First-principles data

With r2SCAN, we obtain for LiMg2 (space group I4/mmm) (remark: −1.94 eV and −2.05 eV on other faces) an E_ads of OH (r2SCAN) of -1.69 eV. With r²SCANh, we obtain for Mg₄Ti₅GeO₁₆ (space group Cm) a V/N of 11 Å³/atom. With r2SCAN, we obtain for MnBe₁₅Sn₁₆P₃₂ (space group P4̄) a V/N of 20 Å³/atom. Calculations on the Be interstitial (Beᵢ) in MgCd₂Te₃ (space group Cc) with the study of a defect (r²SCAN+rVV10, against HSE06's band edges) yield a ΔHf of the defect at EF = E_VBM + Eg/2 in its most favorable growth limit of 1.87 eV and a ΔEf of the interstitial (EF at mid-gap, μ of the pure element) of 1.87 eV. With B3LYP, we obtain for SrCu₇P₈N₁₆ (space group I4̄) a theoretical density of 4.96 g/cm³ and an energy above the convex hull of competing phases of 256 meV per atom. Calculations on Cu₈Hg₃IrSi₄Te₈Se₈ (space group C2) with r²SCAN+rVV10 yield a heat of formation of -0.2 eV/atom. Calculations on Mg15ZnTa8N24 (space group P1) with r²SCANh yield a theoretical fundamental gap including spin–orbit effects of 4.05 eV, a theoretical density of 5.85 g/cm³ and an energy above the convex hull of competing phases of 56 meV per atom. Calculations on Li₂BaBi₂ (space group I4/mmm) with HSEsol yield a net magnetization of 0.0 Bohr magnetons per atom.